Q: What does r2SCAN meta-GGA give for interstitial Al in amorphous Y2Si2O7 (average of the lowest-energy sites of the cells) (remark: not checked against measurements; a learned potential made the glass; a charge between them is left out, as it didn't stay on the guest)?
A: The E(+3/+1) - E_VBM is 3.53 eV.

Q: What does HSE06-D3(BJ)//r²SCAN+rVV10 give for BCl3 adsorbed on NH2/OH/NH-terminated amorphous Si2N2O (1.7, 3.4 and 3.4 groups/nm², respectively) (A = 1.18 nm² per cell) (remark: not checked against measurements; includes a surface proton's move; one patch of a glass that a learned potential made; the slab has a lower form)?
A: The energy of molecular adsorption, with negative values meaning bound is -1.69 eV.

Q: What does rev-vdW-DF2 give for ZnI2 adsorbed on Mo(110) (remark: this method missed its lab check; a bond is so stretched that an adsorbate may be little more than its pieces; some starts fell apart, so it may be short-lived)?
A: The E_ad (negative = bound) is -3.74 eV and the formation energy w.r.t. Zn(s) + HI(g) + H2(g) is -5.03 eV.

Q: What does DFT (PBEsol) give for (Be, Si)-codoped w-GaN with Be on 8.33% and Si on 8.33% of cation sites (cell and ions relaxed to zero stress, single Ga40Be4Si4N48 SQS cell) (remark: not checked against measurements)?
A: The cell length a is 3.134 Å and the lattice constant c is 5.109 Å.

Task: estimate the PBEsol ΔSCF on r²SCAN+rVV10 geometries result for a Br atom (in Br2Sn; bonded to Sn, and to 3 Cu of the surface; one of 2 alike) of reacted SnBr4 (split into Br2Sn (on Cu) and 2 × Br (on Cu)) on clean Cu(111) (at a coverage of 1.14/nm²) (remark: its lab check passed, but had no case like this; other products may be lower).
Answer: Br 3d5/2 core-electron binding energy (CEBE) from E_F on a scale anchored to one measured line 68.98 eV

Task: estimate the r²SCAN ΔSCF on r²SCAN+rVV10 geometries result for a C atom (in C3H9Si; bonded to 3 H and Si; one of 3 alike) of the adsorbed product of the step O-H* + SiMe3(NMe2) → O-SiMe3* + HNMe2 on hydroxylated wz-ZnO(0001) (5.6 μ-OH nm⁻²) (at a coverage of 0.92/nm²) (remark: not checked against measurements; the slab has an unscreened polarization field; the product may have lower forms).
Answer: binding-energy offset of the C 1s XPS peak from that of C bonded to 3 H and one Si in gas-phase N-(trimethylsilyl)dimethylamine -1.87 eV, initial-state contribution to ΔE_B(C 1s), referenced to the C site with one Si and 3 H neighbors in (CH3)3SiN(CH3)2(g) -0.61 eV and ΔBE_FS(C 1s) (final-state term, vs C bonded to 3 H and Si in gas-phase Me3SiNMe2) -1.26 eV

Task: estimate the LAK on r²SCAN geometries result for an O atom (bonded to 2 In, 1 Ga and 1 Zn; 3.31 Å from the defect) at an O vacancy (charge 0; the missing O was bonded to 1 In and 2 Ga; nearest metals Ga at 1.7 Å, In at 2.0 Å, Ga at 2.1 Å, Ga at 3.0 Å and Zn at 3.3 Å) in InGaZnO4 (amorphous, quench rate = 270 K/ps) (remark: such values missed their lab check; a learned potential made the glass).
Answer: ¹⁷O quadrupolar coupling constant C_Q -2.39 MHz

Q: What does rev-vdW-DF2 give for NH3(ads) → NH2(ads) + H(ads) on RhAl(110) with mixed Al/Rh termination (remark: not checked against measurements)?
A: The ΔE_rxn (species adsorbed separately) is -0.12 eV.